Calculated properties

crystal; system; functional; remark; slab energy in excess of the bulk crystal divided by the total area of both surfaces [J/m²]; energy above the bulk monoclinic (P21/c) polymorph [meV per cation]
freestanding (001)-oriented antipolar Pbca ZrO2 thin film with a thickness of 2 cation layers; indexing cell: 10.1 × 5.3 × 5.1 Å, adsorbates: none; r2SCAN on r2SCAN+rVV10 geometries; "not checked against measurements; the film left that phase as it relaxed, and what it became depends on the search"; 1.197; 1029.2